Simulation summary

MoO2Cl2 adsorbed on a full inhibitor layer of aniline (bound by aniline + OH* → C6H6N* + H2O; 4.6 per nm²) on hydroxylated m-HfO2(-111) (2.3 terminal OH/nm², 2.3 bridging OH/nm²) (1.31 nm² cell) was studied in r2SCAN+rVV10 (remark: not checked against measurements), where its molecular adsorption energy (negative if bound) equals -0.32 eV.
Within rev-vdW-DF2//r2SCAN+rVV10, bis(ethylbenzene)molybdenum adsorbed on amorphous SiO2 with Si-bound CH3 groups at an areal density of 4.1 nm⁻² (1.45 nm² cell) (remark: not checked against measurements; one patch of a glass that a learned potential made; the slab may have a lower form) is found to have a molecular adsorption energy (negative if bound) of -0.64 eV.
Within rev-vdW-DF2//r2SCAN+rVV10, MoOCl4 adsorbed on NH-functionalized TiN(111) with all sites of the next N plane taken by NH (0.93 nm² cell) (remark: not checked against measurements; crowded by its periodic images; the adsorbed molecule is an ion) is found to have a molecular adsorption energy (negative if bound) of -2.34 eV.
Within optB88-vdW//r2SCAN+rVV10, tris(tert-butoxy)(hydroxy)silane adsorbed on a full inhibitor layer of (dimethylamino)trimethylsilane (bound by SiMe3(NMe2) → SiC5H14N* + ½ H2; 2.0 per nm²) on clean (110) surface of tungsten (1.48 nm² cell) (remark: not checked against measurements) is found to have a molecular adsorption energy (negative if bound) of -1.13 eV.
Within r2SCAN+rVV10, tris(tert-butoxy)(hydroxy)silane adsorbed on clean (111) surface of copper (1.48 nm² cell) is found to have a molecular adsorption energy (negative if bound) of -1.31 eV.
Mo(CO)6 adsorbed on a full inhibitor layer of trimethoxy(phenyl)silane (bound by SiPh(OMe)3 + H* → SiC8H11O2* + CH4O; 1.8 per nm²), less one molecule per cell, on a-Al2O3 with an OH site density of 7.2 sites/nm² (1.11 nm² cell) was studied in rev-vdW-DF2//r2SCAN+rVV10 (remark: not checked against measurements; one patch of a glass that a learned potential made; the slab has a lower form), where its molecular adsorption energy (negative if bound) equals -0.65 eV.
Within rev-vdW-DF2//r2SCAN+rVV10, H2 adsorbed on a full inhibitor layer of 3-hexyne (bound by hexyne + H* → C6H11*; 2.7 per nm²) on amorphous MoO3, OH coverage 4.1 nm⁻² (native MoOx model) (1.46 nm² cell) (remark: r2SCAN+rVV10 missed its lab check on layers' densities and losses; one patch of a glass that a learned potential made) is found to have a molecular adsorption energy (negative if bound) of -0.09 eV.
Tricarbonyl(trimethylenemethane)ruthenium adsorbed on a full inhibitor layer of butyl(dimethylamino)dimethylsilane (bound by SiMe2(nBu)(NMe2) → SiC8H20N* + ½ H2; 1.9 per nm²) on clean (0001) surface of ruthenium (1.57 nm² cell) was studied in r2SCAN+rVV10 (remark: not checked against measurements; it binds more strongly between the inhibitors), where its molecular adsorption energy (negative if bound) equals -0.31 eV.
Within optB88-vdW//r2SCAN+rVV10, H2 adsorbed on β-Si3N4(0001) with 6.0 OH and 6.0 NH per nm², carrying the product of O-H* + Mo(PhEt)2 → O-Mo(PhEt)(PhEt·H)* (1.50 nm² cell) (remark: not checked against measurements; the reference surface relaxed to a lower form; the slab has a lower form) is found to have a molecular adsorption energy (negative if bound) of -0.10 eV.